Computed values

Crystal, Space group, Functional, Splitting of the top two valence bands [eV]
AgKS2, "C2/c, monoclinic", r2SCAN+rVV10, 0.86
BrCl2Y2, "C2/m, monoclinic", r2SCAN+rVV10, 0.21
Ac2O7Pb2, "Fd-3m, cubic", r²SCAN, 0.00
α-H2LiN, -, r²SCAN, 0.07